{"formula": "tetragonal YNi2Si2", "sg": "I4/mmm", "xc": "DFT (PBEsol)", "formation energy [eV atom⁻¹]": -0.93}
{"formula": "CaB6", "sg": "Pm-3m", "xc": "DFT (PBEsol)", "formation energy [eV atom⁻¹]": -0.39, "experiment": "formation enthalpy -28.6 kcal/mol, or -0.177 eV/atom (298 K)"}